First-principles data

Pt/Co3/Pd2/Zn1 at −2% strain by PBEsol -> strain energy E_strain of the magnet/cap stack 1.95 J/m²
Os/Co3/Cu2 by PBEsol -> strain energy E_strain of the magnet/cap stack 2.57 J/m²
Os/Co2/Re1/Ag1 stack under −0.2% strain by PBEsol -> strain energy E_strain of the magnet/cap stack 1.52 J/m²
Os/Co2/Re1/Ag1 stack under −0.5% strain by PBEsol -> strain energy E_strain of the magnet/cap stack 1.50 J/m²
Cu (substrate)/Co1/Ni3/Co1/Rh1/Pd1/Zn1 heterostructure strained by +2% by PBEsol -> strain energy E_strain of the magnet/cap stack 1.58 J/m²
Ru/Co4/Ti1/Pt1 stack under −2.3% strain by PBEsol -> strain energy E_strain of the magnet/cap stack 2.18 J/m²
Cu (substrate)/Co1/Ni3/Co1/Rh1/Cu2/Zn1 heterostructure strained by +2% by PBEsol -> strain energy E_strain of the magnet/cap stack 1.22 J/m²
Pt/Ni3/Re1/Ag1 stack under −0.2% strain by PBEsol -> strain energy E_strain of the magnet/cap stack 2.38 J/m²
Rh/Co3/Cu1/Ag1 stack under +0.5% strain by PBEsol -> strain energy E_strain of the magnet/cap stack 2.08 J/m²
Ir/Co2/Os1/Ag1 at +0.5% strain by PBEsol -> strain energy E_strain of the magnet/cap stack 1.50 J/m²
Ir/Ni2/Co2/Ir1/Au1 multilayer under −1% strain by PBEsol -> strain energy E_strain of the magnet/cap stack 2.49 J/m²